Simulation summary

DyAuIn [P-62m] was studied in DFT (PBEsol), where its E_f equals -0.8 eV per atom. In5Te [P-1] (spin-paired calculation) was studied in r2SCAN+rVV10, where its calculated E_gap equals 0.0 eV.